[r2SCAN] MgGaAlS2Te2 in P1, no. 1: static dielectric constant = 8.7